HfTiMoNi, (110)-oriented film, ≈9 Å thick, Ni → Fe substitution at the outermost Ni sites
functional: GGA-PBEsol
density of states within about 0.2 eV of the Fermi level: 1.151 states/eV per atom
spin polarisation near the Fermi level: -22.60 %
largest spin moment on one atom: 1.515 μB

Hf2IrSi2 (P4/mbm, No. 127)
functional: r2SCAN meta-GGA
density of states within about 0.2 eV of the Fermi level: 0.368 states/eV per atom

CaZn3Al (I4mm, No. 107), (100) surface plane, 8.3 Å slab
functional: r2SCAN meta-GGA
density of states within about 0.2 eV of the Fermi level: 0.465 states/eV per atom

HfAgZn (P4/nmm)
functional: DFT-LDA
density of states within about 0.2 eV of the Fermi level: 0.508 states/eV per atom

La2CoCuO6 (R-3, No. 148), (11-20) surface plane, 5.5 Å slab
functional: GGA-PBEsol
density of states within about 0.2 eV of the Fermi level: 0.389 states/eV per atom
spin polarisation near the Fermi level: -75.14 %
largest spin moment on one atom: 1.835 μB

Pt5Ni4 (I4/mmm, No. 139), (110) surface plane, 5.7 Å slab
functional: GGA-PBEsol
density of states within about 0.2 eV of the Fermi level: 1.640 states/eV per atom
spin polarisation near the Fermi level: -39.73 %
largest spin moment on one atom: 0.802 μB

TaRuCo (P6_3/mmc, No. 194), (10-10) surface plane, 3.6 Å slab
functional: GGA-PBEsol
density of states within about 0.2 eV of the Fermi level: 1.220 states/eV per atom

Pd2Au (C2/c), (001) surface, 4.6 Å film
functional: OFR2
density of states within about 0.2 eV of the Fermi level: 1.775 states/eV per atom

PtB (P-3m1), (11-20) surface, 9.2 Å film
functional: DFT-LDA
density of states within about 0.2 eV of the Fermi level: 0.288 states/eV per atom

NiGeP3 (Cc)
functional: HISS
density of states within about 0.2 eV of the Fermi level: 0.253 states/eV per atom

RuCoAl (Cmcm, No. 63), (001) surface plane, 6.4 Å slab
functional: GGA-PBEsol
density of states within about 0.2 eV of the Fermi level: 1.271 states/eV per atom
spin polarisation near the Fermi level: -26.28 %
largest spin moment on one atom: 1.619 μB

W3Si4 (I4/mmm, No. 139), (100) surface plane, 4.8 Å slab
functional: BLYP
density of states within about 0.2 eV of the Fermi level: 0.662 states/eV per atom

CoSe2 (cobalt diselenide) (C2/m, No. 12)
functional: HSE06 hybrid DFT
density of states within about 0.2 eV of the Fermi level: 0.180 states/eV per atom

LaGaSe2 (Cmcm, No. 63)
functional: TASK
density of states within about 0.2 eV of the Fermi level: 0.120 states/eV per atom

CaPdAuGa2, (100)-oriented film, ~8 Å thick, indexed on the ordered crystal's axes
functional: r2SCAN meta-GGA
remark: doubtful
density of states within about 0.2 eV of the Fermi level: 0.599 states/eV per atom

MgPt2In, (100)-oriented film, ~8 Å thick ({110} of the parent tetragonal lattice), outermost In replaced by Al
functional: GGA-PBEsol
density of states within about 0.2 eV of the Fermi level: 0.428 states/eV per atom

YCu2Si2 (I4/mmm), (100) surface, 5.9 Å film
functional: r2SCAN meta-GGA
density of states within about 0.2 eV of the Fermi level: 0.508 states/eV per atom

ScRhCuSi2 (I-4m2, No. 119)
functional: AM05
density of states within about 0.2 eV of the Fermi level: 0.631 states/eV per atom

TaNb2W2Mo, (100)-oriented film, approximately 10 Å thick, indexed in the ordered unit cell, with Co on the outermost Mo sites
functional: GGA-PBEsol
density of states within about 0.2 eV of the Fermi level: 1.061 states/eV per atom
spin polarisation near the Fermi level: -9.40 %
largest spin moment on one atom: 1.041 μB

Pd8Au (I4/mmm, No. 139), (100) surface plane, 8.3 Å slab
functional: r2SCAN meta-GGA
density of states within about 0.2 eV of the Fermi level: 1.948 states/eV per atom

Pt5Cu (C2/m, No. 12), (110) surface plane, 10.7 Å slab
functional: HSE06 hybrid DFT
density of states within about 0.2 eV of the Fermi level: 0.681 states/eV per atom

Y3GaSe2 (Immm, No. 71), (010) surface plane, 11.5 Å slab
functional: r2SCAN+rVV10
density of states within about 0.2 eV of the Fermi level: 0.277 states/eV per atom

Ru3Co (P6_3/mmc, No. 194), (10-10) surface plane, 9.1 Å slab
functional: r2SCAN meta-GGA
density of states within about 0.2 eV of the Fermi level: 1.010 states/eV per atom
spin polarisation near the Fermi level: 14.07 %
largest spin moment on one atom: 1.669 μB

NiCu5 (P-3m1, No. 164), (11-20) surface plane, 7.5 Å slab
functional: WC
density of states within about 0.2 eV of the Fermi level: 0.499 states/eV per atom
spin polarisation near the Fermi level: -22.10 %
largest spin moment on one atom: 0.473 μB

Ti2VSi2Ge (Cmmm), (010) surface, 12.8 Å film
functional: r2SCAN+rVV10
density of states within about 0.2 eV of the Fermi level: 0.573 states/eV per atom

CoIn2 (Fddd, No. 70), (100) surface plane, 3.9 Å slab
functional: GGA-PBEsol
density of states within about 0.2 eV of the Fermi level: 0.982 states/eV per atom
largest spin moment on one atom: 1.250 μB

MgSc2Pd3 (P4/mmm, No. 123)
functional: BLYP
density of states within about 0.2 eV of the Fermi level: 0.525 states/eV per atom

WHg2TlF6 (Immm)
functional: HSE06 hybrid DFT
density of states within about 0.2 eV of the Fermi level: 0.553 states/eV per atom

Pt5Cu2Ga (Pbam, No. 55), (100) surface plane, 10.7 Å slab
functional: HISS
density of states within about 0.2 eV of the Fermi level: 0.430 states/eV per atom

ZrPt7Ge2 (I4/mmm, No. 139), (100) surface plane, 8.0 Å slab
functional: r2SCAN+D3(BJ)
density of states within about 0.2 eV of the Fermi level: 0.425 states/eV per atom

BaMg2AgSi (I4mm, No. 107)
functional: DFT-LDA
density of states within about 0.2 eV of the Fermi level: 0.449 states/eV per atom

RhSn2 (I4/mcm, No. 140)
functional: HSE06 hybrid DFT
density of states within about 0.2 eV of the Fermi level: 0.328 states/eV per atom